With rev-vdW-DF2, we obtain for EtCp-covered Ru(10-11) (simulation cell of 1.59 nm² in the surface plane) (remark: not checked against measurements; a forced packing, past saturation) an average formation energy per adsorbate at a coverage of 4.4 nm⁻², relative to gas-phase CH4 and H2 of 6.43 eV. Calculations on an adlayer of atomic I on Si-terminated IrSi(011) (axes b < a < c) (1.57 nm² cell) with rev-vdW-DF2 (remark: not checked against measurements) yield an E_f per adsorbate at 0.6 nm⁻² (average, referenced to I2(g)) of -1.44 eV, an E_f per adsorbate at 2.5 nm⁻² (average, referenced to I2(g)) of -1.44 eV, an E_f per adsorbate at 3.8 nm⁻² (average, referenced to I2(g)) of -1.45 eV, an E_f per adsorbate at 5.1 nm⁻² (average, referenced to I2(g)) of -1.46 eV, an E_f per adsorbate at 6.4 nm⁻² (average, referenced to I2(g)) of -1.36 eV and an E_f per adsorbate at 7.6 nm⁻² (average, referenced to I2(g)) of -1.31 eV. Calculations on an overlayer of CH3O on Si-terminated Mo5Si3(110) (simulation cell of 1.01 nm² in the surface plane) with rev-vdW-DF2 (remark: not checked against measurements; the surface itself rearranges) yield a ΔE_f per adsorbate at θ = 9.9 nm⁻² (ref. CH4(g), H2O(g), H2(g)) of 0.43 eV. With rev-vdW-DF2, we obtain for OH adsorbed on Al/Rh-terminated RhAl(110) (simulation cell of 1.01 nm² in the surface plane) (remark: not checked against measurements) an average formation energy per adsorbate at a coverage of 1.0 nm⁻², relative to gas-phase H2O and H2 of -0.68 eV and an average formation energy per adsorbate at a coverage of 4.0 nm⁻², relative to gas-phase H2O and H2 of -0.77 eV. With rev-vdW-DF2, we obtain for an adlayer of CHC on Mo(110) (1.12 nm² cell) an average formation energy per adsorbate at a coverage of 0.9 nm⁻², relative to gas-phase CH4 and H2 of 1.04 eV, an average formation energy per adsorbate at a coverage of 1.8 nm⁻², relative to gas-phase CH4 and H2 of 1.01 eV, an average formation energy per adsorbate at a coverage of 2.7 nm⁻², relative to gas-phase CH4 and H2 of 1.02 eV, an average formation energy per adsorbate at a coverage of 3.6 nm⁻², relative to gas-phase CH4 and H2 of 1.02 eV, an average formation energy per adsorbate at a coverage of 4.5 nm⁻², relative to gas-phase CH4 and H2 of 1.17 eV and an average formation energy per adsorbate at a coverage of 5.3 nm⁻², relative to gas-phase CH4 and H2 of 1.28 eV. Calculations on an overlayer of (CH3)3CN on Si-terminated TaSi2(10-12) (simulation cell of 2.04 nm² in the surface plane) with RPBE//rev-vdW-DF2 (remark: not checked against measurements) yield a ΔE_f per adsorbate at θ = 0.5 nm⁻² (ref. CH4(g), NH3(g), H2(g)) of 3.49 eV, a ΔE_f per adsorbate at θ = 1.0 nm⁻² (ref. CH4(g), NH3(g), H2(g)) of 3.51 eV, a ΔE_f per adsorbate at θ = 1.5 nm⁻² (ref. CH4(g), NH3(g), H2(g)) of 3.52 eV, a ΔE_f per adsorbate at θ = 2.0 nm⁻² (ref. CH4(g), NH3(g), H2(g)) of 3.50 eV, a ΔE_f per adsorbate at θ = 2.5 nm⁻² (ref. CH4(g), NH3(g), H2(g)) of 3.65 eV and a ΔE_f per adsorbate at θ = 2.9 nm⁻² (ref. CH4(g), NH3(g), H2(g)) of 3.84 eV. Calculations on the CH3C/MoSi2(110) adlayer (tetragonal, Mo/Si-terminated substrate) (simulation cell of 1.25 nm² in the surface plane) with RPBE//rev-vdW-DF2 (remark: not checked against measurements) yield an average formation energy per adsorbate at a coverage of 0.8 nm⁻², relative to gas-phase CH4 and H2 of 1.59 eV, an average formation energy per adsorbate at a coverage of 3.2 nm⁻², relative to gas-phase CH4 and H2 of 1.86 eV, an average formation energy per adsorbate at a coverage of 5.6 nm⁻², relative to gas-phase CH4 and H2 of 2.14 eV, an average formation energy per adsorbate at a coverage of 6.4 nm⁻², relative to gas-phase CH4 and H2 of 2.30 eV and an average formation energy per adsorbate at a coverage of 7.2 nm⁻², relative to gas-phase CH4 and H2 of 2.51 eV. Calculations on an adlayer of PtCp on Pt(111) (simulation cell of 1.29 nm² in the surface plane) with rev-vdW-DF2 (remark: not checked against measurements; lies above a mixture of thinner and denser layers in rev-vdW-DF2) yield an average formation energy per adsorbate with respect to solid Pt, CH4 gas and H2 gas, 1.6 adsorbates/nm² of 5.19 eV, an average formation energy per adsorbate with respect to solid Pt, CH4 gas and H2 gas, 2.3 adsorbates/nm² of 5.14 eV and an average formation energy per adsorbate with respect to solid Pt, CH4 gas and H2 gas, 3.9 adsorbates/nm² of 5.58 eV. With r2SCAN+rVV10//rev-vdW-DF2, we obtain for the SiF adlayer on the Si-terminated C54 TiSi2(111) surface (simulation cell of 1.36 nm² in the surface plane) (remark: not checked against measurements; the surface itself rearranges; at best metastable in rev-vdW-DF2; lies above a mixture of thinner and denser layers in rev-vdW-DF2) a ΔE_f per adsorbate at θ = 12.5 nm⁻² (ref. HF(g), SiH4(g), H2(g)) of -1.15 eV. With r2SCAN+rVV10//rev-vdW-DF2, we obtain for an adlayer of CHC on Si-terminated Mo3Si(110) (1.35 nm² cell) (remark: not checked against measurements; the surface itself rearranges) an average formation energy per adsorbate at a coverage of 7.4 nm⁻², relative to gas-phase CH4 and H2 of 3.25 eV, an average formation energy per adsorbate at a coverage of 8.1 nm⁻², relative to gas-phase CH4 and H2 of 3.39 eV, an average formation energy per adsorbate at a coverage of 8.9 nm⁻², relative to gas-phase CH4 and H2 of 3.51 eV and an average formation energy per adsorbate at a coverage of 11.8 nm⁻², relative to gas-phase CH4 and H2 of 3.79 eV. With optB88-vdW//rev-vdW-DF2, we obtain for adsorbed layer of B atoms on Ir(211) (simulation cell of 1.09 nm² in the surface plane) (remark: the surface itself rearranges; lies above a mixture of thinner and denser layers in rev-vdW-DF2) an average formation energy per adsorbate at a coverage of 14.6 nm⁻², relative to gas-phase BH3 and H2 of -1.22 eV, an average formation energy per adsorbate at a coverage of 16.4 nm⁻², relative to gas-phase BH3 and H2 of -1.19 eV and an average formation energy per adsorbate at a coverage of 21.9 nm⁻², relative to gas-phase BH3 and H2 of -1.09 eV. Calculations on a Me-amd overlayer on the Co(0001) surface (1.33 nm² cell, Me-amd: N,N'-dimethylacetamidinate) with RPBE//rev-vdW-DF2 (remark: not checked against measurements) yield a ΔE_f per adsorbate at θ = 0.8 nm⁻² (ref. CH4(g), NH3(g), H2(g)) of 5.39 eV, a ΔE_f per adsorbate at θ = 1.5 nm⁻² (ref. CH4(g), NH3(g), H2(g)) of 5.55 eV, a ΔE_f per adsorbate at θ = 2.3 nm⁻² (ref. CH4(g), NH3(g), H2(g)) of 5.69 eV, a ΔE_f per adsorbate at θ = 3.0 nm⁻² (ref. CH4(g), NH3(g), H2(g)) of 5.71 eV and a ΔE_f per adsorbate at θ = 3.8 nm⁻² (ref. CH4(g), NH3(g), H2(g)) of 6.22 eV. Calculations on a layer of C atoms adsorbed on Sc/Si-terminated ScSi(010) (lattice constants c < a < b) (simulation cell of 1.16 nm² in the surface plane) with r2SCAN+rVV10//rev-vdW-DF2 (remark: not checked against measurements) yield an average formation energy per adsorbate at a coverage of 0.9 nm⁻², relative to gas-phase CH4 and H2 of 2.45 eV. With RPBE//rev-vdW-DF2, we obtain for atomic Ti adlayer on Al-terminated Al3Ti(110) (simulation cell of 1.4 nm² in the surface plane) (remark: not checked against measurements) an adlayer formation energy per adsorbate at 0.7/nm², with bulk Ti as the reference state of 0.67 eV. Calculations on an adlayer of CH2CHCH2 on Co/Si-terminated CoSi(100) (1.17 nm² cell) with RPBE//rev-vdW-DF2 (remark: not checked against measurements) yield an average formation energy per adsorbate at a coverage of 0.9 nm⁻², relative to gas-phase CH4 and H2 of 2.90 eV, an average formation energy per adsorbate at a coverage of 1.7 nm⁻², relative to gas-phase CH4 and H2 of 2.96 eV, an average formation energy per adsorbate at a coverage of 2.6 nm⁻², relative to gas-phase CH4 and H2 of 3.06 eV, an average formation energy per adsorbate at a coverage of 3.4 nm⁻², relative to gas-phase CH4 and H2 of 3.14 eV, an average formation energy per adsorbate at a coverage of 4.3 nm⁻², relative to gas-phase CH4 and H2 of 3.43 eV and an average formation energy per adsorbate at a coverage of 5.1 nm⁻², relative to gas-phase CH4 and H2 of 3.87 eV. With optB88-vdW//rev-vdW-DF2, we obtain for an overlayer of CH on Si-terminated NbSi2(10-12) (simulation cell of 1.53 nm² in the surface plane) (remark: not checked against measurements; the surface itself rearranges; at best metastable in rev-vdW-DF2; a forced packing, past saturation) an average formation energy per adsorbate at a coverage of 11.7 nm⁻², relative to gas-phase CH4 and H2 of 1.67 eV. Calculations on an adlayer of N(CH3)2 on W(110) (1.14 nm² cell) with rev-vdW-DF2 (remark: lies above a mixture of thinner and denser layers in rev-vdW-DF2) yield a ΔE_f per adsorbate at θ = 4.4 nm⁻² (ref. CH4(g), NH3(g), H2(g)) of 0.76 eV. With r2SCAN+rVV10//rev-vdW-DF2, we obtain for CH adsorbed on Al/Co-terminated CoAl(110) (simulation cell of 0.91 nm² in the surface plane) (remark: not checked against measurements; the program warned about an electronic state; the slab's lower magnetic state isn't used) an average formation energy per adsorbate at a coverage of 6.6 nm⁻², relative to gas-phase CH4 and H2 of 1.03 eV, an average formation energy per adsorbate at a coverage of 8.8 nm⁻², relative to gas-phase CH4 and H2 of 1.22 eV and an average formation energy per adsorbate at a coverage of 11.0 nm⁻², relative to gas-phase CH4 and H2 of 1.61 eV. Calculations on CH3C* on Rh(211) (simulation cell of 1.07 nm² in the surface plane) with optB88-vdW//rev-vdW-DF2 (remark: the surface itself rearranges; a forced packing, past saturation) yield an average formation energy per adsorbate at a coverage of 13.1 nm⁻², relative to gas-phase CH4 and H2 of 2.68 eV. With rev-vdW-DF2, we obtain for F adatom overlayer on Ni/Si-terminated NiSi(111) (simulation cell of 1.16 nm² in the surface plane) (remark: not checked against measurements; the surface itself rearranges; at best metastable in rev-vdW-DF2; lies above a mixture of thinner and denser layers in rev-vdW-DF2; may be far too high, as forms that rebuild the surface were set aside) an E_f per adsorbate at 13.0 nm⁻² (average, referenced to F2(g)) of -3.71 eV. Calculations on an adsorbate layer of CN on Si-terminated RhSi(011) with the MnP structure (axes c > a > b) (simulation cell of 1.58 nm² in the surface plane) with rev-vdW-DF2 (remark: not checked against measurements; the surface itself rearranges) yield a ΔE_f per adsorbate at θ = 7.6 nm⁻² (ref. CH4(g), NH3(g), H2(g)) of 2.70 eV and a ΔE_f per adsorbate at θ = 10.7 nm⁻² (ref. CH4(g), NH3(g), H2(g)) of 2.95 eV. Calculations on CH3C* on Ni(111) (simulation cell of 0.85 nm² in the surface plane) with r2SCAN+rVV10//rev-vdW-DF2 (remark: not checked against measurements) yield an average formation energy per adsorbate at a coverage of 1.2 nm⁻², relative to gas-phase CH4 and H2 of 1.57 eV, an average formation energy per adsorbate at a coverage of 3.5 nm⁻², relative to gas-phase CH4 and H2 of 1.54 eV, an average formation energy per adsorbate at a coverage of 5.9 nm⁻², relative to gas-phase CH4 and H2 of 1.53 eV, an average formation energy per adsorbate at a coverage of 7.1 nm⁻², relative to gas-phase CH4 and H2 of 1.56 eV, an average formation energy per adsorbate at a coverage of 8.3 nm⁻², relative to gas-phase CH4 and H2 of 1.61 eV and an average formation energy per adsorbate at a coverage of 9.4 nm⁻², relative to gas-phase CH4 and H2 of 1.76 eV. With rev-vdW-DF2, we obtain for an adlayer of Cp on N-terminated ε-TaN(10-11) (simulation cell of 1.12 nm² in the surface plane) (remark: not checked against measurements) an average formation energy per adsorbate at a coverage of 0.9 nm⁻², relative to gas-phase CH4 and H2 of 3.66 eV, an average formation energy per adsorbate at a coverage of 1.8 nm⁻², relative to gas-phase CH4 and H2 of 3.77 eV and an average formation energy per adsorbate at a coverage of 3.6 nm⁻², relative to gas-phase CH4 and H2 of 4.03 eV. With rev-vdW-DF2, we obtain for an adlayer of Me-amd on Al-terminated RuAl(100) (1.61 nm² cell, Me-amd: N,N'-dimethylacetamidinate) (remark: not checked against measurements) a ΔE_f per adsorbate at θ = 0.6 nm⁻² (ref. CH4(g), NH3(g), H2(g)) of 2.09 eV, a ΔE_f per adsorbate at θ = 1.2 nm⁻² (ref. CH4(g), NH3(g), H2(g)) of 2.06 eV, a ΔE_f per adsorbate at θ = 1.9 nm⁻² (ref. CH4(g), NH3(g), H2(g)) of 2.07 eV, a ΔE_f per adsorbate at θ = 2.5 nm⁻² (ref. CH4(g), NH3(g), H2(g)) of 2.05 eV, a ΔE_f per adsorbate at θ = 3.1 nm⁻² (ref. CH4(g), NH3(g), H2(g)) of 2.17 eV and a ΔE_f per adsorbate at θ = 3.7 nm⁻² (ref. CH4(g), NH3(g), H2(g)) of 2.43 eV.